Formula, Symmetry, System, Method, Emission width at 300 K (electron capture at charge +1) [eV]
ordered Mg₀.₅Zn₀.₅Se, P-4m2, "lead on the zinc site (PbZn), chemically ordered alloy", HSE, 0.34